| Formula | Space group | System | Functional | Remark | Workfunction [eV] |
|---|---|---|---|---|---|
| (11-20)-oriented Ag2CaLi2As2 surface | R-3m | 11.0 Å film | GGA-PBEsol | doubtful | 4.39 |